amorphous In-Ga-O with In:Ga = 1:5, O atom (bonded to 2 In and 2 Ga; 2.94 Å from the defect) at interstitial H (charge -1; as a hydroxyl; nearest metals Ga at 2.3 Å, Ga at 2.7 Å, Ga at 2.7 Å, Ga at 2.7 Å and In at 2.8 Å)
functional: r²SCAN
remark: not checked against measurements; a learned potential made the glass; metals trap two of the electrons, and in HSE06 such forms are almost never as stable as charge +1; includes a lasting rearrangement of the glass; without the cell's charged background, about 0.2 eV higher per unit of positive charge; with the core hole its sign may differ
O 1s XPS binding energy shift (initial-state approximation) referenced to the mean of all O sites in the defect-free film: 0.14 eV
ΔE_B(O 1s, initial state) with respect to the same site in the defect-free cell: -0.16 eV

amorphous In-Zn-O with In:Zn = 1:3, O atom (bonded to 2 In and 1 Zn; 3.71 Å from the defect) at an O vacancy with one H 3.4 Å away (charge -1; as H on metal; the missing O was bonded to 4 Zn; the metals nearest to the vacant site are In at 1.8 Å, Zn at 1.9 Å, Zn at 1.9 Å, Zn at 2.7 Å and Zn at 3.1 Å)
functional: r²SCAN
remark: not checked against measurements; a learned potential made the glass; it may ionize in a larger cell; metals trap two of the electrons, and in HSE06 such forms are almost never as stable as charge +1; without the cell's charged background, about 0.2 eV higher per unit of positive charge; with the core hole its sign may differ
O 1s XPS binding energy shift (initial-state approximation) referenced to the mean of all O sites in the defect-free film: -0.52 eV
ΔE_B(O 1s, initial state) with respect to the same site in the defect-free cell: -0.07 eV

low-density amorphous InGaZnO₄ (4.75 g/cm³), O atom (bonded to 1 In, 1 Ga and 1 Zn; 3.16 Å from the defect) at an O vacancy holding two H (charge 0; as two H on metals; the missing O was bonded to 2 In, 1 Ga and 1 Zn; nearest metals In at 2.0 Å, Ga at 2.3 Å, Zn at 2.6 Å, In at 2.6 Å and Zn at 3.5 Å)
functional: r²SCAN
remark: not checked against measurements; a learned potential made the glass; includes a lasting rearrangement of the glass; with the core hole its sign may differ
O 1s XPS binding energy shift (initial-state approximation) referenced to the mean of all O sites in the defect-free film: 0.28 eV
ΔE_B(O 1s, initial state) with respect to the same site in the defect-free cell: 0.02 eV

amorphous Ga-Zn-O with Ga:Zn = 1:1, O atom (bonded to 2 Ga and 1 Zn; to 3 Ga and 1 Zn without the defect; 3.91 Å from the defect) at interstitial H (charge -1; as a hydroxyl; nearest metals Ga at 2.4 Å, Ga at 2.6 Å, Zn at 2.7 Å, Ga at 2.8 Å and Ga at 2.8 Å)
functional: r²SCAN
remark: not checked against measurements; a learned potential made the glass; metals trap two of the electrons; without the cell's charged background, about 0.2 eV higher per unit of positive charge; with the core hole its sign may differ
O 1s XPS binding energy shift (initial-state approximation) referenced to the mean of all O sites in the defect-free film: 0.18 eV
ΔE_B(O 1s, initial state) with respect to the same site in the defect-free cell: -0.88 eV

amorphous In-Ga-Zn oxide (In:Ga:Zn = 1:3:6), O atom (bonded to 2 In and 1 Ga; 2.74 Å from the defect) at an O vacancy holding two H (charge 0; as two H on metals; the missing O was bonded to 2 Ga and 1 Zn; nearest metals Ga at 1.8 Å, Ga at 1.9 Å, Zn at 2.5 Å, Ga at 2.6 Å and Zn at 3.2 Å)
functional: r²SCAN
remark: not checked against measurements; a learned potential made the glass; with the core hole its sign may differ
O 1s XPS binding energy shift (initial-state approximation) referenced to the mean of all O sites in the defect-free film: -0.48 eV
ΔE_B(O 1s, initial state) with respect to the same site in the defect-free cell: 0.03 eV

In-Ga-Zn oxide (amorphous, 3:2:1 metal atomic ratio), O atom (bonded to 2 In and 1 Ga; 3.00 Å from the defect) at an O vacancy holding two H (charge +2; as one H on metal and a hydroxyl; the missing O was bonded to 3 In and 1 Ga; nearest metals In at 2.1 Å, In at 2.2 Å, Ga at 2.4 Å, In at 2.4 Å and Ga at 3.7 Å)
functional: r²SCAN
remark: not checked against measurements; a learned potential made the glass; without the cell's charged background, about 0.2 eV higher per unit of positive charge; with the core hole its sign may differ
O 1s XPS binding energy shift (initial-state approximation) referenced to the mean of all O sites in the defect-free film: -0.16 eV
ΔE_B(O 1s, initial state) with respect to the same site in the defect-free cell: 0.15 eV

amorphous In-Ga-Zn oxide (In:Ga:Zn = 1:4:1), O atom (bonded to 1 In and 2 Ga; 2.69 Å from the defect) at an O vacancy holding one H (charge -1; as H on metal; the missing O was bonded to 3 Ga and 1 Zn; nearest metals Ga at 1.5 Å, Ga at 1.8 Å, Zn at 2.2 Å, Ga at 2.4 Å and Zn at 3.4 Å)
functional: r²SCAN
remark: not checked against measurements; a learned potential made the glass; it may ionize in a larger cell; metals trap two of the electrons, and in HSE06 such forms are almost never as stable as charge +1; without the cell's charged background, about 0.2 eV higher per unit of positive charge; with the core hole its sign may differ
O 1s XPS binding energy shift (initial-state approximation) referenced to the mean of all O sites in the defect-free film: -0.20 eV
ΔE_B(O 1s, initial state) with respect to the same site in the defect-free cell: -0.04 eV

amorphous In-Zn-O with In:Zn = 5:1, O atom (bonded to 3 In and 1 Zn; 3.34 Å from the defect) at an O vacancy (charge +2; the missing O was bonded to 4 In; nearest metals In at 1.8 Å, In at 2.4 Å, In at 2.9 Å, In at 3.0 Å and Zn at 3.2 Å)
functional: r²SCAN
remark: not checked against measurements; a learned potential made the glass; without the cell's charged background, about 0.2 eV higher per unit of positive charge; with the core hole its sign may differ
O 1s XPS binding energy shift (initial-state approximation) referenced to the mean of all O sites in the defect-free film: -0.08 eV
ΔE_B(O 1s, initial state) with respect to the same site in the defect-free cell: -0.04 eV

amorphous In-Ga-O with In:Ga = 1:2, O atom (bonded to 1 In and 2 Ga; 2.84 Å from the defect) at an O vacancy holding one H (charge +1; as H on metal; the missing O was bonded to 1 In and 2 Ga; nearest metals Ga at 1.7 Å, In at 2.0 Å, Ga at 2.6 Å, Ga at 3.3 Å and In at 3.4 Å)
functional: r²SCAN
remark: not checked against measurements; a learned potential made the glass; without the cell's charged background, about 0.2 eV higher per unit of positive charge; with the core hole its sign may differ
O 1s XPS binding energy shift (initial-state approximation) referenced to the mean of all O sites in the defect-free film: 0.92 eV
ΔE_B(O 1s, initial state) with respect to the same site in the defect-free cell: 0.37 eV

amorphous In-Ga-Zn oxide (In:Ga:Zn = 2:1:2), O atom (bonded to 2 In and 1 Ga; 3.22 Å from the defect) at an O vacancy holding two H (charge 0; as two H on metals; the missing O was bonded to 2 In and 1 Zn; nearest metals Zn at 2.0 Å, In at 2.1 Å, Zn at 2.9 Å, In at 3.1 Å and Zn at 3.4 Å)
functional: r²SCAN
remark: not checked against measurements; a learned potential made the glass; includes a lasting rearrangement of the glass; with the core hole its sign may differ
O 1s XPS binding energy shift (initial-state approximation) referenced to the mean of all O sites in the defect-free film: 0.54 eV
ΔE_B(O 1s, initial state) with respect to the same site in the defect-free cell: 0.13 eV

In-Ga-Zn oxide (amorphous, 2:1:3 metal atomic ratio), O atom (bonded to 3 Zn; 3.62 Å from the defect) at an O vacancy (charge 0; the missing O was bonded to 2 In and 1 Zn; nearest metals In at 1.7 Å, In at 2.2 Å, Zn at 2.4 Å, In at 3.0 Å and In at 3.1 Å)
functional: r²SCAN
remark: not checked against measurements; a learned potential made the glass; with the core hole its sign may differ
O 1s XPS binding energy shift (initial-state approximation) referenced to the mean of all O sites in the defect-free film: -0.49 eV
ΔE_B(O 1s, initial state) with respect to the same site in the defect-free cell: 0.09 eV

In-Ga-Zn oxide (amorphous, 1:1:2 metal atomic ratio), O atom (bonded to 2 In, 1 Ga and 1 Zn; 2.86 Å from the defect) at an O vacancy (charge +2; the missing O was bonded to 2 In and 2 Zn; nearest metals Zn at 2.3 Å, In at 2.3 Å, In at 2.4 Å, Zn at 2.9 Å and Zn at 3.2 Å)
functional: r²SCAN
remark: not checked against measurements; a learned potential made the glass; includes a lasting rearrangement of the glass; without the cell's charged background, about 0.2 eV higher per unit of positive charge; with the core hole its sign may differ
O 1s XPS binding energy shift (initial-state approximation) referenced to the mean of all O sites in the defect-free film: 0.45 eV
ΔE_B(O 1s, initial state) with respect to the same site in the defect-free cell: 0.46 eV

amorphous Ga-Zn-O with Ga:Zn = 1:5, O atom (bonded to 4 Zn; 3.81 Å from the defect) at an O vacancy with one H 2.3 Å away (charge -1; as H on metal; the missing O was bonded to 1 Ga and 3 Zn; the metals nearest to the vacant site are Zn at 1.3 Å, Ga at 1.5 Å, Zn at 2.0 Å, Zn at 2.4 Å and Zn at 3.5 Å)
functional: r²SCAN
remark: not checked against measurements; a learned potential made the glass; metals trap two of the electrons, and in HSE06 such forms are almost never as stable as charge +1; without the cell's charged background, about 0.2 eV higher per unit of positive charge; with the core hole its sign may differ
O 1s XPS binding energy shift (initial-state approximation) referenced to the mean of all O sites in the defect-free film: -0.32 eV
ΔE_B(O 1s, initial state) with respect to the same site in the defect-free cell: 0.12 eV

amorphous In-Ga oxide (In:Ga = 2:1), O atom (bonded to 2 In and 1 Ga; to 2 In and 2 Ga without the defect; 2.08 Å from the defect) at an O vacancy with one H 2.6 Å away (charge -1; as H on metal; the missing O was bonded to 2 In and 1 Ga; the metals nearest to the vacant site are In at 1.4 Å, In at 1.9 Å, Ga at 2.2 Å, In at 3.4 Å and In at 3.4 Å)
functional: r²SCAN
remark: not checked against measurements; a learned potential made the glass; metals trap two of the electrons, and in HSE06 such forms are almost never as stable as charge +1; without the cell's charged background, about 0.2 eV higher per unit of positive charge; with the core hole its sign may differ
O 1s XPS binding energy shift (initial-state approximation) referenced to the mean of all O sites in the defect-free film: -0.61 eV
ΔE_B(O 1s, initial state) with respect to the same site in the defect-free cell: -0.10 eV

amorphous Ga-Zn-O with Ga:Zn = 2:1, O atom (bonded to 1 Ga and 2 Zn; 3.58 Å from the defect) at interstitial H (charge +1; as a hydroxyl; nearest metals Ga at 2.4 Å, Zn at 2.5 Å, Ga at 2.6 Å, Ga at 3.0 Å and Ga at 3.1 Å)
functional: r²SCAN
remark: not checked against measurements; a learned potential made the glass; without the cell's charged background, about 0.2 eV higher per unit of positive charge; with the core hole its sign may differ
O 1s XPS binding energy shift (initial-state approximation) referenced to the mean of all O sites in the defect-free film: -0.33 eV
ΔE_B(O 1s, initial state) with respect to the same site in the defect-free cell: -0.10 eV

amorphous In-Ga oxide (In:Ga = 3:1), O atom (bonded to 3 In; 2.82 Å from the defect) at an O vacancy holding one H (charge +1; as H on metal; the missing O was bonded to 4 In; nearest metals In at 2.0 Å, In at 2.2 Å, In at 2.4 Å, In at 2.6 Å and In at 3.3 Å)
functional: r²SCAN
remark: not checked against measurements; a learned potential made the glass; without the cell's charged background, about 0.2 eV higher per unit of positive charge; with the core hole its sign may differ
O 1s XPS binding energy shift (initial-state approximation) referenced to the mean of all O sites in the defect-free film: 0.50 eV
ΔE_B(O 1s, initial state) with respect to the same site in the defect-free cell: 0.29 eV

In-Ga-Zn oxide (amorphous, 3:1:1 metal atomic ratio), O atom (bonded to 2 In and 1 Zn; 3.08 Å from the defect) at an O vacancy with one H 2.8 Å away (charge -1; as H on metal; the missing O was bonded to 3 In and 1 Ga; the metals nearest to the vacant site are Ga at 1.4 Å, In at 2.0 Å, In at 2.5 Å, In at 3.6 Å and Ga at 3.9 Å)
functional: r²SCAN
remark: not checked against measurements; a learned potential made the glass; metals trap two of the electrons, and in HSE06 such forms are almost never as stable as charge +1; without the cell's charged background, about 0.2 eV higher per unit of positive charge; with the core hole its sign may differ
O 1s XPS binding energy shift (initial-state approximation) referenced to the mean of all O sites in the defect-free film: -0.24 eV
ΔE_B(O 1s, initial state) with respect to the same site in the defect-free cell: 0.13 eV

In-Ga-Zn oxide (amorphous, 4:1:1 metal atomic ratio), O atom (bonded to 1 In, 2 Ga and 1 Zn; 3.91 Å from the defect) at an O vacancy with one H 3.2 Å away (charge -1; as H on metal; the missing O was bonded to 2 In, 1 Ga and 1 Zn; the metals nearest to the vacant site are Ga at 1.5 Å, In at 1.9 Å, In at 2.1 Å, Ga at 3.7 Å and In at 3.8 Å)
functional: r²SCAN
remark: not checked against measurements; a learned potential made the glass; it may ionize in a larger cell; metals trap two of the electrons, and in HSE06 such forms are almost never as stable as charge +1; includes a lasting rearrangement of the glass; without the cell's charged background, about 0.2 eV higher per unit of positive charge; with the core hole its sign may differ
O 1s XPS binding energy shift (initial-state approximation) referenced to the mean of all O sites in the defect-free film: 0.45 eV
ΔE_B(O 1s, initial state) with respect to the same site in the defect-free cell: 0.03 eV

In-Ga-Zn oxide (amorphous, 2:3:1 metal atomic ratio), O atom (bonded to 1 In and 2 Ga; 3.28 Å from the defect) at interstitial H (charge -1; as H on metal; nearest metals In at 1.8 Å, Ga at 1.9 Å, In at 2.5 Å, Zn at 2.6 Å and In at 3.2 Å)
functional: r²SCAN
remark: not checked against measurements; a learned potential made the glass; usually not the lowest form at this charge; without the cell's charged background, about 0.2 eV higher per unit of positive charge; with the core hole its sign may differ
O 1s XPS binding energy shift (initial-state approximation) referenced to the mean of all O sites in the defect-free film: 0.55 eV
ΔE_B(O 1s, initial state) with respect to the same site in the defect-free cell: 0.04 eV

amorphous In-Zn oxide (In:Zn = 2:1), O atom (bonded to 3 In and 1 Zn; 3.14 Å from the defect) at interstitial H (charge +1; as a hydroxyl; nearest metals Zn at 2.4 Å, In at 2.6 Å, In at 2.8 Å, In at 2.8 Å and In at 3.4 Å)
functional: r²SCAN
remark: not checked against measurements; a learned potential made the glass; includes a lasting rearrangement of the glass; without the cell's charged background, about 0.2 eV higher per unit of positive charge; with the core hole its sign may differ
O 1s XPS binding energy shift (initial-state approximation) referenced to the mean of all O sites in the defect-free film: 0.25 eV
ΔE_B(O 1s, initial state) with respect to the same site in the defect-free cell: 0.27 eV

amorphous In-Zn-O with In:Zn = 1:5, O atom (bonded to 3 Zn; to 4 Zn without the defect; 3.88 Å from the defect) at an O vacancy (charge +2; the missing O was bonded to 4 Zn; nearest metals Zn at 1.7 Å, Zn at 2.4 Å, Zn at 2.7 Å, Zn at 2.9 Å and In at 3.1 Å)
functional: r²SCAN
remark: not checked against measurements; a learned potential made the glass; includes a lasting rearrangement of the glass; without the cell's charged background, about 0.2 eV higher per unit of positive charge; with the core hole its sign may differ
O 1s XPS binding energy shift (initial-state approximation) referenced to the mean of all O sites in the defect-free film: -0.33 eV
ΔE_B(O 1s, initial state) with respect to the same site in the defect-free cell: 0.08 eV

amorphous Ga-Zn oxide (Ga:Zn = 5:1), O atom (bonded to 2 Ga and 1 Zn; 3.17 Å from the defect) at interstitial H (charge +1; as a hydroxyl; nearest metals Ga at 2.4 Å, Ga at 2.5 Å, Ga at 2.5 Å, Zn at 3.0 Å and Ga at 3.1 Å)
functional: r²SCAN
remark: not checked against measurements; a learned potential made the glass; without the cell's charged background, about 0.2 eV higher per unit of positive charge; with the core hole its sign may differ
O 1s XPS binding energy shift (initial-state approximation) referenced to the mean of all O sites in the defect-free film: -0.14 eV
ΔE_B(O 1s, initial state) with respect to the same site in the defect-free cell: 0.08 eV

a-Ga₂O₃, O atom (bonded to 3 Ga; 3.42 Å from the defect) at an O vacancy (charge +2; the missing O was bonded to 3 Ga; nearest metals Ga at 1.9 Å, Ga at 2.2 Å, Ga at 2.9 Å, Ga at 3.0 Å and Ga at 3.2 Å)
functional: r²SCAN
remark: not checked against measurements; a learned potential made the glass; includes a lasting rearrangement of the glass; without the cell's charged background, about 0.2 eV higher per unit of positive charge; with the core hole its sign may differ
O 1s XPS binding energy shift (initial-state approximation) referenced to the mean of all O sites in the defect-free film: 0.44 eV
ΔE_B(O 1s, initial state) with respect to the same site in the defect-free cell: 0.03 eV